| Formula | System | Theory | Remark | Thermochemical threshold energy at 0 K [eV] |
|---|---|---|---|---|
| the gas-phase dissociative electron attachment e⁻ + AlHMeCl → AlHMe⁻ + Cl | - | r²SCAN-D4//ωB97X-D3(BJ) | not checked against measurements | 4.36 |
| the gas-phase ion-pair formation e⁻ + Zr(NH2)(NMe2) → Zr(NH2)⁺ + NMe2⁻ + e⁻ | - | r²SCAN-D4//ωB97X-D3(BJ) | not checked against measurements; a ground state's spin is unsure | 9.26 |
| gas-phase ion-pair formation e⁻ + Si(SiMe3)Cl3 → Si(SiMe3)Cl2⁺ + Cl⁻ + e⁻ | - | PBE0-D3(BJ)//ωB97X-D3(BJ) | not checked against measurements | 7.79 |
| the gas-phase dissociative electron attachment e⁻ + GeCl3(OAc) → GeCl2(OAc)⁻ + Cl | - | r²SCAN-D4//ωB97X-D3(BJ) | not checked against measurements | 0.11 |
| gas-phase ion-pair formation e⁻ + FeCpEt(CO) → FeCpEt⁻ + CO⁺ + e⁻ | - | B2GP-PLYP-D3(BJ)//ωB97X-D3(BJ) | not checked against measurements; the double hybrid and the other functionals disagree; a ground state's spin is unsure; spin-contaminated; an electronic state is unsure | 15.67 |
| reaction Rh(NO)(g) + e⁻ → Rh(g) + NO⁺(g) + 2e⁻ | - | B2GP-PLYP-D3(BJ)//ωB97X-D3(BJ) | not checked against measurements; a ground state's spin is unsure; an atom's spin-orbit lowering may be too small | 12.63 |
| the gas-phase dissociative electron attachment e⁻ + In(OH)2 → In(OH) + OH⁻ | - | CCSD(T)//ωB97X-D3(BJ) | not checked against measurements | -0.08 |
| gas-phase dissociative ionization e⁻ + InMe2(CF3) → InMe2⁺ + CF3 + 2 e⁻ | - | PBE0-D3(BJ)//ωB97X-D3(BJ) | not checked against measurements | 8.44 |
| neutral loss of OH on electron ionization of gaseous GeH(OH) (products: GeH⁺ + OH + 2 e⁻) | - | ωB97M-V//ωB97X-D3(BJ) | not checked against measurements | 11.93 |
| capture of a free electron by vapor-phase W(C6H6)(CO)3 with dissociation to W(C6H6)(CO)2⁻ + CO | - | PBE0-D3(BJ)//ωB97X-D3(BJ) | not checked against measurements | 1.31 |
| ion-pair production in the gas phase (e + SiH(OH) → Si(OH)⁺ + H⁻ + e) | - | PBE0-D3(BJ)//ωB97X-D3(BJ) | not checked against measurements | 9.17 |
| the gas-phase dissociative electron attachment e⁻ + PhCN → C7H4N (SMILES N#Cc1[c]cccc1) + H⁻ | parent molecule: benzonitrile | B2GP-PLYP-D3(BJ)//ωB97X-D3(BJ) | not checked against measurements | 4.33 |